Computed values

TASK predicts that an O vacancy in the interfacial region of orthorhombic HfO2(100) on amorphous SiO2 (4.5 Å on the HfO2 (orthorhombic) side of interface 1, site bonded to 3 hafnium atoms) (remark: one site in one model; a nearby site is lower; a lower state of another sort isn't counted; the same calculation in HSE06 missed its lab check) has a disproportionation energy U_eff for 2 D^q → D^(q+1) + D^(q−1), q = +1 of 0.62 eV.
HSE06 hybrid DFT predicts that O vacancy close to the GaN(0001)/Al2SiO5 interface (depth 1.1 Å in a-Al2SiO5 from interface 2 (N-face GaN (000-1) against Al2SiO5), site coordinated by 2 Al and 1 Si) (remark: one site in one model; a lower structure may be missing; this method missed its lab check) has a disproportionation energy U_eff for 2 D^q → D^(q+1) + D^(q−1), q = +1 of -1.25 eV.
HISS gives an O vacancy near the interface of SiO2 with the polar basal-plane faces of 4H-SiC, model 3 (SiO2/4H-SiC interface #2 (C-face, (000-1)), 2.3 Å on the amorphous SiO2 side, bonded to 2 Si) (remark: one site in one model; the same calculation in HSE06 missed its lab check) a disproportionation energy U_eff for 2 D^q → D^(q+1) + D^(q−1), q = +1 of -0.65 eV.
r2SCAN meta-GGA gives near-interfacial V_O in an amorphous La2O3/HfO2 bilayer, both layers amorphous (5.4 Å deep in the a-HfO2 layer measured from interface 1, bonded to 3 Hf) (remark: one site in one model; not converged with the cell's size; a lower structure may be missing; the same calculation in HSE06 missed its lab check) a disproportionation energy U_eff for 2 D^q → D^(q+1) + D^(q−1), q = +1 of -0.50 eV.
TASK gives a Ga vacancy near the interface of SiO2 on GaN(1-100) (6.3 Å into the GaN from interface 1, at a site bonded to 4 N) (remark: one site in one model; a broken-symmetry spin state; the same calculation in HSE06 missed its lab check) a disproportionation energy U_eff for 2 D^q → D^(q+1) + D^(q−1), q = 0 of 0.86 eV.
HISS predicts that an Al vacancy near the interface of pseudomorphic Al0.25Ga0.75N on GaN(0001) (6.1 Å into the Al0.25Ga0.75N from interface 2, the N face, (000-1), of GaN against Al0.25Ga0.75N, at a site bonded to 4 N) (remark: one site in one model; not converged with the cell's size; the same calculation in HSE06 missed its lab check) has a disproportionation energy U_eff for 2 D^q → D^(q+1) + D^(q−1), q = -2 of 0.35 eV.
HISS gives an O vacancy in the interfacial region of orthorhombic HfO2(100) on amorphous Al2O3 (o-HfO2, 0.1 Å from interface 2, 1×Al + 2×Hf coordination) (remark: one site in one model; includes a wider rearrangement of the stack; the same calculation in HSE06 missed its lab check) a disproportionation energy U_eff for 2 D^q → D^(q+1) + D^(q−1), q = -1 of -0.20 eV.
HISS gives N vacancy close to the GaN(1-100)/Si3N4 interface (2.5 Å deep in the a-Si3N4 layer measured from interface 2, bonded to 3 Si) (remark: one site in one model; not converged with the cell's size; the same calculation in HSE06 missed its lab check) a disproportionation energy U_eff for 2 D^q → D^(q+1) + D^(q−1), q = +2 of -0.95 eV.
TASK predicts that an As vacancy near the interface of HfO2 on In-terminated InAs(001) (5.0 Å into the InAs from interface 1, the upper cation-terminated (001) face of InAs against HfO2, at a site bonded to 4 In) (remark: one site in one model; the same calculation in HSE06 missed its lab check) has a disproportionation energy U_eff for 2 D^q → D^(q+1) + D^(q−1), q = +2 of -0.61 eV, a disproportionation energy U_eff for 2 D^q → D^(q+1) + D^(q−1), q = +1 of 1.07 eV, a disproportionation energy U_eff for 2 D^q → D^(q+1) + D^(q−1), q = 0 of -0.25 eV and a disproportionation energy U_eff for 2 D^q → D^(q+1) + D^(q−1), q = -1 of 0.85 eV.
r2SCAN meta-GGA gives H_i in the interface region of Al2O3 on In-terminated InAs(001) (2.1 Å into the InAs from interface 2, the lower cation-terminated (001) face of InAs against Al2O3, bonded to 1 As at charge +1, bonded to 1 In at charge -1) (remark: one site in one model; includes a wider rearrangement of the stack; not converged with the cell's size; a charge may be bound only by the small cell; the same calculation in HSE06 missed its lab check) a disproportionation energy U_eff for 2 D^q → D^(q+1) + D^(q−1), q = 0 of -0.47 eV.
HSE06 hybrid DFT predicts that interstitial H in the SiO2/Si(111) interface region (9.0 Å deep in the Si from interface 2, bonds to 2 Si at charge +1 vs. 1 Si at charge -1) (remark: one site in one model; this method missed its lab check) has a disproportionation energy U_eff for 2 D^q → D^(q+1) + D^(q−1), q = 0 of -0.24 eV.
r2SCAN meta-GGA gives interstitial oxygen near the interface between amorphous Al2O3 and bixbyite In2O3(001) (0.0 Å into the amorphous Al2O3 from interface 2, bonded to 1 Al + 1 In + 1 O at charge +2, bonded to 4 In at charge -2) (remark: one site in one model; not converged with the cell's size; the same calculation in HSE06 missed its lab check) a disproportionation energy U_eff for 2 D^q → D^(q+1) + D^(q−1), q = +1 of 0.06 eV.
TASK gives near-interfacial V_N in an amorphous Al2O3/Si3N4 bilayer, both layers amorphous (3.1 Å deep in the a-Si3N4 layer measured from interface 2, bonded to 3 Si) (remark: one site in one model; the carrier is trapped on other atoms nearby; not converged with the cell's size; the same calculation in HSE06 missed its lab check) a disproportionation energy U_eff for 2 D^q → D^(q+1) + D^(q−1), q = +2 of -0.64 eV and a disproportionation energy U_eff for 2 D^q → D^(q+1) + D^(q−1), q = +1 of 3.45 eV.
HISS gives V_As near the Al2O3/As-terminated GaAs(001) interface (d = 0.7 Å from interface 1 on the GaAs side, upper GaAs (001) face with As termination contacting Al2O3, 2×Al + 2×Ga coordination) (remark: one site in one model; includes a wider rearrangement of the stack; the defect moves or rebonds away from this site; the same calculation in HSE06 missed its lab check) a disproportionation energy U_eff for 2 D^q → D^(q+1) + D^(q−1), q = 0 of 0.33 eV.
r2SCAN+rVV10 predicts that a molybdenum vacancy close to the a-HfO2/ML-MoS2 interface (depth 3.0 Å in the MoS2 monolayer from interface 1, 6 S neighbours) (remark: one site in one model; the carrier is trapped on other atoms nearby; not converged with the cell's size; the same calculation in HSE06 missed its lab check) has a disproportionation energy U_eff for 2 D^q → D^(q+1) + D^(q−1), q = -2 of 0.61 eV and a disproportionation energy U_eff for 2 D^q → D^(q+1) + D^(q−1), q = -3 of 0.33 eV.
HISS gives O interstitial near the amorphous ZrO2/amorphous Al2O3 interface (5.3 Å into amorphous ZrO2 from interface 1, bonded to 1 O + 2 Zr at charge +2 and to 3 Zr at charge -2) (remark: one site in one model; not converged with the cell's size; its depth differs with its charge; the same calculation in HSE06 missed its lab check) a disproportionation energy U_eff for 2 D^q → D^(q+1) + D^(q−1), q = 0 of 1.14 eV and a disproportionation energy U_eff for 2 D^q → D^(q+1) + D^(q−1), q = -1 of -1.88 eV.